{"compound": "TaRuFe4", "space_group": "F-43m", "method": "PBEsol", "lowest zone-center optical phonon frequency (negative if imaginary) [cm-1]": 141.1}